Simulation summary

a Si dangling bond (backed by three O) near the interface of SiO2 on Si(001) (model 2), 2.6 Å into the amorphous SiO2 from interface 1, total charge 0, reaction: Si-F + H2O → Si-OH + HF by r2SCAN (remark: one path at one site in one model; only H's modes are counted; not checked against measurements) => zero-point correction to the forward barrier (with hydrogen) -0.128 eV, zero-point correction to the forward barrier (with deuterium) -0.090 eV, zero-point correction to the reverse barrier (with hydrogen) -0.112 eV, zero-point correction to the reverse barrier (with deuterium) -0.079 eV, zero-point correction to the reaction energy (with hydrogen) -0.016 eV, zero-point correction to the reaction energy (with deuterium) -0.011 eV